{"formula": "HfTiSe2Te2", "sg": "P2/m", "case": "sheet, 1 layer", "xc": "DFT (LDA)", "remark": "doubtful: it includes the strain energy of another functional's geometry", "ΔEf [eV per atom]": -0.90}
{"formula": "dithallium oxide", "sg": "R-3m, #166", "xc": "PBE+D3(BJ)", "ΔEf [eV per atom]": -0.57, "experiment": "formation enthalpy -179 kJ/mol (anti-CdCl2 type)"}
{"formula": "Y2HfB6", "sg": "R-3m", "xc": "DFT-PBEsol", "ΔEf [eV per atom]": -0.75}
{"formula": "LaY2ScO6", "sg": "R3", "xc": "PW91", "remark": "doubtful: it includes the strain energy of another functional's geometry", "ΔEf [eV per atom]": -3.60}
{"formula": "BaSeS", "sg": "Cc, #9", "xc": "DFT-r2SCAN", "remark": "doubtful: it includes the strain energy of another functional's geometry", "ΔEf [eV per atom]": -1.64}
{"formula": "GeSi9", "sg": "Cm, #8", "xc": "optB86b-vdW", "remark": "doubtful: it includes the strain energy of another functional's geometry", "ΔEf [eV per atom]": 0.01}
{"formula": "Bi2Sb2SeSTe4", "sg": "Cm, #8", "xc": "DFT-PBEsol", "ΔEf [eV per atom]": -0.21}
{"formula": "InGaNAs", "sg": "P3m1, #156", "xc": "DFT (LDA)", "remark": "doubtful: it includes the strain energy of another functional's geometry", "ΔEf [eV per atom]": -0.20}